First-principles data

Q: What does DFT (PBEsol) give for the band of the bend of OH bonded to C and Hf (the lower in wavenumber of 2 such; one mode per cell) at the reacting site after the step O-HfCl3* + glycol → O-HfCl2(OCH2CH2OH)* + HCl (earlier: HfCl4 binds at O-H and loses Cl as HCl) on SiO₂(101) (α-cristobalite, 4.9 single silanols/nm²) (lateral cell size 1.6 nm²) (remark: not checked against measurements; another conformer than in r2SCAN+rVV10; the product may have lower forms; less sure, as it couples to atoms that were held; rough, from few k-points)?
A: The IR intensity per cell summed over both in-plane directions is 69 km/mol.